trigonal W2SSe3 (P3m1), neutral S vacancy (V_{S}), 24-atom supercell, elemental reference states by PBE (remark: doubtful: it includes the strain energy of another functional's geometry) -> defect formation energy 3.1 eV
Sn2GeSeTe2 (P3m1), neutral Sn-on-Se antisite, 24-atom cell, from the pure elements by PET-OMAD-S (machine-learned potential) -> defect formation energy 1.2 eV
Ga4Se3S (P3m1), neutral S vacancy, 32-atom cell, from the pure elements by PET-MAD-S 1.6+D3(BJ) (machine-learned potential) -> defect formation energy 3.8 eV
triclinic BiSb3Se2Te4 (P1), neutral Te vacancy (V_{Te}) (next to 1 Bi and 5 Sb), 30-atom supercell, elemental reference states by PET-MAD-S 1.6+D3(BJ) (machine-learned potential) -> defect formation energy 1.6 eV